Formula  Space group  System  Functional  Remark  Top optical phonon [cm⁻¹]
Ti4Al3  No. 191  -  r2SCAN  without LO-TO splitting  502
VF5  No. 85  -  r2SCAN+D3(BJ)  without LO-TO splitting  785
InB4NAs4  No. 160  +2.4% (10-10) biaxial strain, out-of-plane dimension fixed  MACE-MPA-0 (machine-learned potential)  without LO-TO splitting  606
Mg2ZnN2  No. 139  -  r2SCAN  without LO-TO splitting  739